In-doped wurtzite AlN with In on 8.33% of cation sites, ε = -2% (biaxial), (0001) film, Al₄₄In₄N₄₈ SQS supercell, collective wurtzite-to-wurtzite inversion via the layered-hexagonal geometry | r2SCAN (remark: the same calculation in r2SCAN+rVV10 missed its lab check; real films switch at far lower fields) | Ec,int from the path's maximum slope, forward direction: 49.9 MV/cm | Ec,int from the path's maximum slope, backward direction: 49.9 MV/cm
Ga- and Ta-codoped o-HfO₂ (Pca2₁), Ga at 12.5% and Ta at 12.5% of the cation sublattice, fully relaxed at zero stress, one Hf₂₄Ga₄Ta₄O₆₄ special quasirandom structure, uniform switching path that exchanges the polar and spacer layers | r2SCAN+rVV10 (remark: this method missed its lab check; real films switch at far lower fields) | Ec,int from the path's maximum slope, forward direction: 12.0 MV/cm | Ec,int from the path's maximum slope, backward direction: 8.6 MV/cm
polar o-Hf₀.₅Zr₀.₅O₂ with 6.25% of the cations replaced by Co and 3.12% of the O sites left vacant as compensation, zero stress, one Hf₁₅Zr₁₅Co₂O₆₂ SQS supercell, coherent switching path through the t-phase | PBEsol (remark: the same calculation in r2SCAN+rVV10 missed its lab check; the tetragonal structure is distorted; real films switch at far lower fields) | Ec,int from the path's maximum slope, forward direction: 12.8 MV/cm | Ec,int from the path's maximum slope, backward direction: 10.3 MV/cm
polar o-HfO₂ with 3.12% of the cations replaced by Ca and 1.56% of the O sites left vacant as compensation, (001) film, +2% biaxial strain, Hf₃₁CaO₆₃ SQS cell, homogeneous polarization switching via Pbcm with O crossing the cation planes | PBEsol (remark: the same calculation in r2SCAN+rVV10 missed its lab check; real films switch at far lower fields) | Ec,int from the path's maximum slope, forward direction: 17.7 MV/cm | Ec,int from the path's maximum slope, backward direction: 17.6 MV/cm
polar orthorhombic (Pca21) ZrO₂ with Ti on 6.25% of the cation sites, zero stress, one Zr₃₀Ti₂O₆₄ SQS supercell, coherent switching path through the t-phase | r2SCAN (remark: the same calculation in r2SCAN+rVV10 missed its lab check; real films switch at far lower fields) | Ec,int from the path's maximum slope, forward direction: 7.6 MV/cm | Ec,int from the path's maximum slope, backward direction: 10.0 MV/cm
Sc-doped wurtzite GaN with Sc on 41.7% of cation sites, fully relaxed, one Ga₂₈Sc₂₀N₄₈ SQS, uniform switching through the layered hexagonal (P6_3/mmc) structure | r2SCAN (remark: the same calculation in r2SCAN+rVV10 missed its lab check; real films switch at far lower fields) | Ec,int from the path's maximum slope, forward direction: 14.2 MV/cm | Ec,int from the path's maximum slope, backward direction: 14.3 MV/cm
polar o-ZrO₂ with 3.12% of the cations replaced by Ca and 1.56% of the O sites left vacant as compensation, (001) film with εxx = εyy = +1% in the film plane, one Zr₃₁CaO₆₃ SQS supercell, homogeneous reversal, former spacer layers carrying the polarization afterwards and former polar layers acting as spacers | LDA (remark: the same calculation in r2SCAN+rVV10 missed its lab check; real films switch at far lower fields) | Ec,int from the path's maximum slope, forward direction: 7.7 MV/cm | Ec,int from the path's maximum slope, backward direction: 7.0 MV/cm
polar orthorhombic (Pca21) ZrO₂ with Si on 6.25% of the cation sites, (111) film, 0% biaxial strain, Zr₃₀Si₂O₆₄ SQS cell, homogeneous polarization switching via Pbcm with O crossing the cation planes | r2SCAN+rVV10 (remark: this method missed its lab check; real films switch at far lower fields) | Ec,int from the path's maximum slope, forward direction: 18.9 MV/cm | Ec,int from the path's maximum slope, backward direction: 20.0 MV/cm
La-doped wurtzite Al₀.₆₇Sc₀.₃₃N with La on 12.5% of cation sites, fully relaxed, one Al₂₆Sc₁₆La₆N₄₈ SQS, uniform switching through the layered hexagonal (P6_3/mmc) structure | LDA (remark: the same calculation in r2SCAN+rVV10 missed its lab check; real films switch at far lower fields) | Ec,int from the path's maximum slope, forward direction: 15.8 MV/cm | Ec,int from the path's maximum slope, backward direction: 17.1 MV/cm
ZrO₂ (polar orthorhombic, Pca2_1) co-doped with Al on 3.12% and Gd on 3.12% of cation sites, with charge-compensating vacancies on 1.56% of the O sublattice, fully relaxed, one Zr₃₀AlGdO₆₃ SQS, uniform shift-across (SA) switching path through Pbcm, O passing through the cation planes | PBEsol (remark: the same calculation in r2SCAN+rVV10 missed its lab check; real films switch at far lower fields) | Ec,int from the path's maximum slope, forward direction: 12.7 MV/cm | Ec,int from the path's maximum slope, backward direction: 12.5 MV/cm
polar orthorhombic (Pca21) Hf₀.₅Zr₀.₅O₂ with Ti on 6.25% of the cation sites, Hf₁₅Zr₁₅Ti₂O₆₄ SQS (one configuration), (111) film strained biaxially by -1%, collective polarization reversal, o-t-o path | r2SCAN+rVV10 (remark: this method missed its lab check; real films switch at far lower fields) | Ec,int from the path's maximum slope, forward direction: 13.3 MV/cm | Ec,int from the path's maximum slope, backward direction: 12.5 MV/cm
wurtzite GaN with Er on 50% of the cation sites, stress-free, one quasi-random Ga24Er24N48 cell, uniform polarization reversal through the layered hexagonal structure | r2SCAN+rVV10 (remark: this method missed its lab check; real films switch at far lower fields) | Ec,int from the path's maximum slope, forward direction: 13.2 MV/cm | Ec,int from the path's maximum slope, backward direction: 13.5 MV/cm